rhombohedral MnTiN2 (#166)
functional: r2SCAN meta-GGA
bulk modulus: 213 GPa

LuNi3 (Pm-3m)
functional: r2SCAN meta-GGA
bulk modulus: 148 GPa

tetragonal ScCoC (#131)
functional: r2SCAN meta-GGA
bulk modulus: 152 GPa

CaNdNiTaO6 (Pc)
functional: r2SCAN+U
bulk modulus: 169 GPa

CaNb2Ir2 (I4/mmm)
functional: r2SCAN meta-GGA
bulk modulus: 157 GPa

orthorhombic TiRhGe (#62)
functional: r2SCAN meta-GGA
bulk modulus: 183 GPa

NaCl-type cadmium(II) selenide
functional: r2SCAN+rVV10
bulk modulus: 74 GPa
measured: bulk modulus = 74 GPa (6-coordinate, high-pressure phase)

cubic ordered Hg0.25Zn0.75Te (#215)
functional: r2SCAN+rVV10
bulk modulus: 50 GPa